Calculated properties

With PBEsol, we obtain for the neutral point defect Vac<sub>P</sub> (site 3 of 4) in ordered In<sub>0.25</sub>Al<sub>0.75</sub>P (space group R3m, no. 160) (32-atom cell) (remark: doubtful: the moment doesn't fit the electron count, so bands are partly filled on this k-mesh) a total spin moment per cell of 0.556 μB and a maximum local spin moment of 0.042 μB.
Calculations on the point defect Pt<sub>Si</sub> in chalcopyrite MgSiAs<sub>2</sub> (1 in 16) with r2SCAN yield a total spin moment per cell of 2 μB and a maximum local spin moment of 0.436 μB.